First-principles data

1. cyclo-CH₂CH₂CH₂CH₂CH₂_ads at the Co/Si-terminated CoSi₂(110) surface: detailed balance with unit sticking on rev-vdW-DF2 (remark: this method missed its lab check on binding energies) log10 of the desorption rate constant in s⁻¹ (200 °C) 10.7, log10 of the desorption rate constant in s⁻¹ (300 °C) 11.5, log10 of the desorption rate constant in s⁻¹ (400 °C) 12.1
2. CH3CH2CH2N(CH3)CH3 adsorbed on Ni/Si-terminated NiSi(010) (axes b < a < c): detailed balance with unit sticking on rev-vdW-DF2 (remark: this method missed its lab check on binding energies) log10 of the desorption rate constant in s⁻¹ (200 °C) 5.3, log10 of the desorption rate constant in s⁻¹ (300 °C) 7.5, log10 of the desorption rate constant in s⁻¹ (400 °C) 9.0
3. AlHCl2 adsorbed on Al-terminated Ni2Al3(10-11): detailed balance with unit sticking on RPBE//rev-vdW-DF2 (remark: the same calculation in rev-vdW-DF2 missed its lab check on binding energies) log10 of the desorption rate constant in s⁻¹ (200 °C) -0.4, log10 of the desorption rate constant in s⁻¹ (300 °C) 2.6, log10 of the desorption rate constant in s⁻¹ (400 °C) 4.7
4. AlH₂(Me-amd) on Ni(111), Me-amd: N,N'-dimethylacetamidinate: detailed balance with unit sticking on rev-vdW-DF2 (remark: this method missed its lab check on binding energies; some starts fell apart, so it may be short-lived) log10 of the desorption rate constant in s⁻¹ (200 °C) -2.5, log10 of the desorption rate constant in s⁻¹ (300 °C) 1.4
5. CH₂CCH₂ adsorbate on Al/Cu-terminated η2-CuAl(001) slab (axes b < c < a): detailed balance with unit sticking on rev-vdW-DF2 (remark: this method missed its lab check on binding energies) log10 of the desorption rate constant in s⁻¹ (200 °C) -6.9, log10 of the desorption rate constant in s⁻¹ (300 °C) -2.6, log10 of the desorption rate constant in s⁻¹ (400 °C) 0.4
6. AlH3(N(CH3)3) adsorbed on Al/Ru-terminated RuAl(110): detailed balance with unit sticking on RPBE//rev-vdW-DF2 (remark: the same calculation in rev-vdW-DF2 missed its lab check on binding energies) log10 of the desorption rate constant in s⁻¹ (200 °C) -11.5, log10 of the desorption rate constant in s⁻¹ (300 °C) -6.5, log10 of the desorption rate constant in s⁻¹ (400 °C) -3.1
7. MoH2Cp2 adsorbed on Mo/Si-terminated tetragonal MoSi2(110): detailed balance with unit sticking on optB88-vdW//rev-vdW-DF2 (remark: the same calculation in rev-vdW-DF2 missed its lab check on binding energies) log10 of the desorption rate constant in s⁻¹ (200 °C) -12.9, log10 of the desorption rate constant in s⁻¹ (300 °C) -7.6, log10 of the desorption rate constant in s⁻¹ (400 °C) -4.0
8. HCN adsorbed on the Rh(100) surface: detailed balance with unit sticking on RPBE//rev-vdW-DF2 (remark: the same calculation in rev-vdW-DF2 missed its lab check on binding energies) log10 of the desorption rate constant in s⁻¹ (200 °C) 2.5, log10 of the desorption rate constant in s⁻¹ (300 °C) 5.1, log10 of the desorption rate constant in s⁻¹ (400 °C) 6.8
9. Ti(N(CH3)2)2Cl2 adsorbed on Si/Ti-terminated C54-TiSi2(131) (axes a < b < c): detailed balance with unit sticking on rev-vdW-DF2 (remark: this method missed its lab check on binding energies) log10 of the desorption rate constant in s⁻¹ (200 °C) -12.9, log10 of the desorption rate constant in s⁻¹ (300 °C) -6.9, log10 of the desorption rate constant in s⁻¹ (400 °C) -2.7
10. SiFI3 adsorbed on Si-terminated HfSi(210) (axes b < c < a): detailed balance with unit sticking on RPBE//rev-vdW-DF2 (remark: the same calculation in rev-vdW-DF2 missed its lab check on binding energies; an adsorbate has partly split; some starts fell apart, so it may be short-lived) log10 of the desorption rate constant in s⁻¹ (200 °C) 2.9, log10 of the desorption rate constant in s⁻¹ (300 °C) 5.2, log10 of the desorption rate constant in s⁻¹ (400 °C) 6.7
11. N₂H₄ adsorbed on the Ir(100) surface: detailed balance with unit sticking on rev-vdW-DF2 (remark: this method missed its lab check on binding energies) log10 of the desorption rate constant in s⁻¹ (200 °C) -2.6, log10 of the desorption rate constant in s⁻¹ (300 °C) 0.9, log10 of the desorption rate constant in s⁻¹ (400 °C) 3.3
12. AlBrI₂ on Al-terminated D0₂₃-ZrAl₃(110): detailed balance with unit sticking on r2SCAN+rVV10//rev-vdW-DF2 (remark: the same calculation in rev-vdW-DF2 missed its lab check on binding energies; some starts fell apart, so it may be short-lived) log10 of the desorption rate constant in s⁻¹ (200 °C) -10.1, log10 of the desorption rate constant in s⁻¹ (300 °C) -5.4, log10 of the desorption rate constant in s⁻¹ (400 °C) -2.1